Calculated properties

The band of the antisymmetric C-H stretch of CH3 bonded to Si (6 modes per cell) at the reacting site after the step Si-H* + SiMe3(NMe2) → Si-SiMe3* + HNMe2 on Si(110), with one H on each top Si atom (1.3 nm² cell) was studied in DFT (PBEsol) (remark: not checked against measurements; the product may have lower forms; rough, from few k-points), where its IR intensity per cell summed over both in-plane directions equals 32 km/mol.